* SrCa$_2$TeO$_6$ (P2$_1$/c), spin-paired calculation: r2SCAN shear elastic modulus 60 GPa, Young modulus 153 GPa
* Y2Ti2O5S2 (I4/mmm): PBE shear elastic modulus 61 GPa, Young modulus 159 GPa